DFT results

reaction H2* + Br* → HBr* + H* on Si/Ti-terminated C54-TiSi2(131) (axes a < b < c) / rev-vdW-DF2 (remark: this method missed its lab check; DFT didn't follow the whole path; the top lies below the separated reactants or products) / activation energy relative to the separately adsorbed reactants: 1.66 eV
gaseous SiCl3(dmae)⁻, doublet, anion of: trichloro(2-dimethylaminoethoxy)silane / ωB97X-D3(BJ) / Hirshfeld atomic charge of Si: 0.23 e / minimum Hirshfeld charge on a single Cl atom: -0.34 e / maximum Hirshfeld atomic charge q_max(Cl): -0.26 e / Hirshfeld charge on the 2-dimethylaminoethoxo ligand: -0.29 e / Hirshfeld spin population ρ_spin(Si): 0.52 / minimum Hirshfeld spin population on any Cl atom: 0.07
HfZrO4 (space group P-1, no. 2), C in an interstitial position, alloy with ordered site occupancies, growth conditions best suited to forming the defect, μ_C − μ_C(elemental) = 0 eV / r2SCAN with HSE06 band edges (remark: a lower state may be missing; not checked against measurements) / defect formation energy at the valence band maximum (q = +3): -2.59 eV / defect formation energy at the valence band maximum (q = +2): -1.23 eV / defect formation energy at the valence band maximum (q = +1): 2.12 eV / defect formation energy at the valence band maximum (q = 0): 5.59 eV / formation energy (E_F = E_g/2): 4.15 eV
amorphous phase of In-Ga-Zn-O with 2:1:2 cation stoichiometry, Zn atom (bonded to 4 O; 2.88 Å from the defect) at an O vacancy (charge +2; the missing O was bonded to 2 In and 2 Zn; nearest metals Zn at 1.8 Å, In at 2.3 Å, Zn at 2.9 Å, In at 2.9 Å and Zn at 3.2 Å) / HSE06 on r2SCAN geometries (remark: such values missed their lab check; a learned potential made the glass) / C_Q (e²qQ/h) of ⁶⁷Zn: -14.9 MHz